crystal & symmetry & case & method & result \\
\hline
Mn3Co2Pt5 & P2/m & - & GGA-PBE & volume 14.3 Å³/atom \\
WC3O8 & C2 & at a pressure of 4 GPa & GGA-PBEsol & lattice constant a 5.466 Å; lattice constant b 5.951 Å; lattice constant c 6.624 Å; density 5.363 g/cm³; mean distance to the nearest neighbour 1.432 Å; shortest distance from W to its first shell of neighbours 1.954 Å \\